Computed values

When CsGaHP3O10 (C2) is calculated with r2SCAN (remark: has imaginary modes), the most negative phonon frequency is -385 cm-1, the ω$_{max}$ is 1379 cm-1 and the highest zone-centre LO frequency is 1379 cm-1.

We ran r2SCAN on CuHfF$_{6}$ (#225) (remark: has imaginary modes) and found that its most negative phonon frequency is -52 cm-1 and its ω$_{max}$ is 680 cm-1.

When Li13P4N10Cl3 (Fm-3m) is calculated with r2SCAN (remark: has imaginary modes), the most negative phonon frequency is -48 cm-1 and the ω$_{max}$ is 1177 cm-1.

We ran r²SCAN+rVV10 on Ag$_{2}$HgGeTe$_{2}$S$_{2}$ (#42) (remark: has imaginary modes) and found that its most negative phonon frequency is -19 cm-1.

We ran r²SCAN+U on Ba$_{2}$FeV$_{2}$O$_{9}$ (#11) (remark: has imaginary modes) and found that its most negative phonon frequency is -40 cm-1, its ω$_{max}$ is 969 cm-1 and its highest zone-centre LO frequency is 962 cm-1.

When LaAg$_{2}$F$_{6}$ (#12) is calculated with r2SCAN (remark: has imaginary modes), the most negative phonon frequency is -19 cm-1.

We ran r2SCAN on Nb$_{2}$MoO$_{8}$ (#1) (remark: has imaginary modes) and found that its most negative phonon frequency is -62 cm-1, its ω$_{max}$ is 1047 cm-1 and its highest zone-centre LO frequency is 994 cm-1.

We ran r2SCAN on Fr$_{2}$RbGdF$_{6}$ (#225) (remark: has imaginary modes) and found that its most negative phonon frequency is -60 cm-1 and its ω$_{max}$ is 482 cm-1.

When Sr2ScVO6 (Fm-3m) is calculated with r2SCAN (remark: has imaginary modes), the most negative phonon frequency is -98 cm-1 and the ω$_{max}$ is 833 cm-1.

When Cs$_{2}$Cu$_{2}$Si$_{8}$O$_{19}$ (#11) is calculated with r2SCAN (remark: has imaginary modes), the most negative phonon frequency is -20 cm-1, the ω$_{max}$ is 1241 cm-1 and the highest zone-centre LO frequency is 1241 cm-1.

When MgGa$_{5}$O$_{8}$ (#216) is calculated with r2SCAN (remark: has imaginary modes), the most negative phonon frequency is -319 cm-1.

When In$_{2}$SnS$_{4}$ (#63) is calculated with r2SCAN (remark: has imaginary modes), the most negative phonon frequency is -87 cm-1 and the ω$_{max}$ is 316 cm-1.

When tetragonal strontium stannate (#140) is calculated with r2SCAN (remark: has imaginary modes), the most negative phonon frequency is -73 cm-1 and the ω$_{max}$ is 772 cm-1.

When CuScSnSe2S (Cmcm) is calculated with r2SCAN (remark: has imaginary modes), the most negative phonon frequency is -54 cm-1, the ω$_{max}$ is 294 cm-1 and the highest zone-centre LO frequency is 294 cm-1.

We ran r²SCAN+rVV10 on AgInSe2 (R3m) (remark: has imaginary modes) and found that its most negative phonon frequency is -17 cm-1.

We ran r2SCAN on Rb$_{3}$Sc(PO$_{4}$)$_{2}$ (#164) (remark: has imaginary modes) and found that its most negative phonon frequency is -46 cm-1, its ω$_{max}$ is 1154 cm-1 and its highest zone-centre LO frequency is 1154 cm-1.

We ran r2SCAN on La2Ti2O5S2 (I4/mmm) (remark: has imaginary modes) and found that its most negative phonon frequency is -91 cm-1, its ω$_{max}$ is 1025 cm-1 and its highest zone-centre LO frequency is 1025 cm-1.

When ordered Zr$_{0.5}$Ti$_{0.5}$O$_{2}$ (#14) is calculated with r2SCAN (remark: has imaginary modes), the most negative phonon frequency is -168 cm-1 and the ω$_{max}$ is 795 cm-1.

When Sr$_{3}$CrO$_{5}$ (#140) is calculated with r²SCAN+U (remark: has imaginary modes), the most negative phonon frequency is -120 cm-1, the ω$_{max}$ is 816 cm-1 and the highest zone-centre LO frequency is 811 cm-1.

We ran r2SCAN on AgWAsO$_{6}$ (#163) (remark: has imaginary modes) and found that its most negative phonon frequency is -71 cm-1 and its ω$_{max}$ is 796 cm-1.

We ran r2SCAN on LiNbWO$_{6}$ (#113) (remark: has imaginary modes) and found that its most negative phonon frequency is -36 cm-1, its ω$_{max}$ is 981 cm-1 and its highest zone-centre LO frequency is 981 cm-1.

We ran r2SCAN on PbVOF$_{5}$ (#57) (remark: has imaginary modes) and found that its most negative phonon frequency is -25 cm-1, its ω$_{max}$ is 1100 cm-1 and its highest zone-centre LO frequency is 1100 cm-1.

We ran r²SCAN+rVV10 on Pb5SnBr12 (C2/m) (remark: has imaginary modes) and found that its most negative phonon frequency is -31 cm-1, its ω$_{max}$ is 153 cm-1 and its highest zone-centre LO frequency is 153 cm-1.

We ran r2SCAN on KSr(CO3)F (P-6m2) (remark: has imaginary modes) and found that its most negative phonon frequency is -43 cm-1, its ω$_{max}$ is 1519 cm-1 and its highest zone-centre LO frequency is 1519 cm-1.